Computed values

- Ni2Ca3Si4 in C2/m: r2SCAN product of resistivity and electron mean free path along the least favourable axis 104 ×10⁻¹⁶ Ω m²
- Bi2ZnPd7As2 in C2/m: r2SCAN product of resistivity and electron mean free path along the least favourable axis 38.2 ×10⁻¹⁶ Ω m²
- Ga3Pd7 in C2/m: r2SCAN product of resistivity and electron mean free path along the least favourable axis 32.0 ×10⁻¹⁶ Ω m²
- Al2CuTi in P4/mmm: r2SCAN product of resistivity and electron mean free path along the least favourable axis 15.6 ×10⁻¹⁶ Ω m²